formula & space group & case & method & nearest O–Al separation [angstrom] \\
\hline
Al & No. 225 & pair of substitutional tungsten (replacing aluminum) and interstitial oxygen atoms, 108-atom host supercell, defects separated by 5.23 Å, no host atom adjacent to both, 4 aluminum atoms next to the oxygen & r²SCAN & 1.85 \\